H₅Li₇N₄ [Pna2₁, orthorhombic] / r2SCAN meta-GGA / DOS effective mass m_d* of the conduction band: 0.54 m0 / effective density of states for electrons at T = 300 K: 1e+19 cm⁻³ / E_CB2 − E_CB1: 0.85 eV / hole effective mass: 3.1 m0 / density-of-states mass m_d* for holes: 3.7 m0 / effective density of states in the valence band at 300 K: 1.8e+20 cm⁻³
CaRuF6 [P312] / r2SCAN meta-GGA / DOS effective mass m_d* of the conduction band: 37 m0 / effective density of states for electrons at T = 300 K: 5.6e+21 cm⁻³ / separation between the lowest conduction band and the next one of the same spin: 0.01 eV / density-of-states mass m_d* for holes: 26 m0 / effective density of states in the valence band at 300 K: 3.2e+21 cm⁻³ / spacing between the uppermost valence band and the next one of like spin: 0.02 eV